First-principles data

formula & space group & system & theory & remark & result \\
\hline
4H-SiC (0001) bearing a single OH on each uppermost Si atom & - & ordered monolayer of the silanetriol C11H24O3Si (O-H* + R-Si(OH)3 → O-Si(OH)2R* + H2O, R = undec-10-enyl), molecules packed at 3.49 per nm², 2 to a cell & rev-vdW-DF2 & on the hexagonally stacked one of this polytype's two terraces; the silanes aren't cross-linked & total number of gauche linkages in the tails 0 per cell; average number of bonds between adsorbate and surface, N_b 1 per molecule; average Si(molecule)–O(surface) bond distance 1.68 Å \\
hydrolysis of the Si–O bond in the SiO2 cluster model Si(OH)F2-OSiH3 by H2O in aqueous solution & - & associative pathway in pure water, 4 extra explicit H2O & LC-ωPBE-D3(BJ)/SMD//B3LYP-D4 & this method missed its lab check; the change with temperature is unreliable & log10 of the pseudo-first-order Eyring rate constant per bond in s⁻¹ at 80 °C in pure water 4.9; log10 of the pseudo-first-order Eyring rate constant per bond in s⁻¹ at 160 °C in pure water 4.5 \\
hydrogen interstitial (H_i) in a-In-Si-Zn-O with In:Si:Zn = 3:1:2 & - & S2 (145-atom structural model) & DD-PBE0 + transition-state theory with r²SCAN prefactors & a learned potential made the glass; the activation energy is too high, to judge by measurements on In-Ga-Zn oxides & defect diffusivity at 100 °C in charge state +1, as log10(D in cm²/s) -19.4; defect diffusivity at 200 °C in charge state +1, as log10(D in cm²/s) -15.6; defect diffusivity at 300 °C in charge state +1, as log10(D in cm²/s) -13.2; defect diffusivity at 400 °C in charge state +1, as log10(D in cm²/s) -11.5 \\
Pb2ZrTiO6 (PZT 50/50) & #160 & palladium incorporated on the titanium sublattice & r²SCAN with HSE06 band edges & a charge may not be stable; such peaks were too low in GaN & PL peak position for radiative hole capture by the -1 charge state 0.97 eV \\
TiCl4* → TiCl3* + Cl* on the Al-terminated Al3Ti(110) surface with 5.7 C2H5/nm² preadsorbed & - & surface cell area 1.4 nm² & rev-vdW-DF2 & this method missed its lab check on clean surfaces' barriers; the program warned about an electronic state; the layer rearranges into a higher form than its reference, and a lower one may exist; only an estimate, as no saddle converged; it binds differently on the clean surface & E_TS(covered) − E_TS(clean), both relative to the gas phase 2.77 eV \\
dissociative electron attachment to PdF(hexafluoroacetylacetonate) in the gas phase, giving PdF + the hexafluoroacetylacetonate anion & - & hfac: hexafluoroacetylacetonato & r²SCAN-D4//ωB97X-D3(BJ) & not checked against measurements & E_th (thermochemical, 0 K) -0.74 eV \\
ordered Hf0.5Zr0.5O2 & #65 & cadmium incorporated on the zirconium sublattice & r²SCAN & this charge state isn't settled & on-site magnetic moment of Cd in the +1 charge state, integrated over the PAW sphere 0.02 Bohr magnetons; on-site magnetic moment of Cd in the -1 charge state, integrated over the PAW sphere 0.10 Bohr magnetons \\
zinc-blende GaP & F-43m & Cd on Ga's site & DD-RSH-CAM & - & nearest-neighbour Cd–P distance, charge state 0 2.45 Å; off-center distance of the Cd dopant, charge state 0 0.04 Å; nearest-neighbour Cd–P distance, charge state -1 2.46 Å; off-center distance of the Cd dopant, charge state -1 0.03 Å \\
theta-aluminum oxide & - & magnesium incorporated on the aluminum sublattice complexed with magnesium incorporated on the aluminum sublattice, charge +1, spin 3/2, on the Al site with 4 O at a mean 1.77 Å and the Al site with 6 O at a mean 1.93 Å, about C1 symmetry, nucleus: O with 2 Al at 1.82 to 1.92 Å and 1 Mg at 1.93 Å, 2.97 Å from the atom with the most spin & HSE & - & Fermi contact hyperfine coupling a_iso of ¹⁷O -21.2 MHz; ¹⁷O anisotropic hfi parameter (A∥ − a)/2 -33.4 MHz; quadrupolar coupling constant χ of oxygen-17 -9.79 MHz; asymmetry of the EFG tensor 0.36; atomic spin population (Voronoi partitioning) 0.626 electrons; PAW-sphere s spin population of the atom 0.012 electrons \\
(11-20)-oriented α-AlF3 & - & reaction AlBr3* → Al vacancy + AlBr3(g) at a top Al atom (originally bonded to 5 F), 1.39 nm² surface cell & RPBE//r²SCAN+rVV10 & not checked against measurements; a state may be metastable & desorption energy (E_des) of the etch product 0.59 eV \\
ZnSe & F-43m & in shear on (111) along [1-10], other stresses relaxed & RPBE & - & Cauchy shear stress at 1.4% shear strain 0.28 GPa; Cauchy shear stress at 3.5% shear strain 0.71 GPa; Cauchy shear stress at 7% shear strain 1.40 GPa; Cauchy shear stress at 10.5% shear strain 2.04 GPa; Cauchy shear stress at 14% shear strain 2.62 GPa; Cauchy shear stress at 17.5% shear strain 3.13 GPa \\
layered hexagonal (held flat) Al0.75Sc0.25N with Ca on 8.33% of the cation sites and Zr on 8.33% of the cation sites & - & stress-free, one quasi-random Al28Sc12Zr4Ca4N48 cell & r²SCAN+rVV10 & - & average Bader charge of Al 2.50 e; average Bader charge of Zr 2.31 e; average Bader charge of Sc 1.89 e; average Bader charge of Ca 1.40 e; average Bader charge of N -2.24 e \\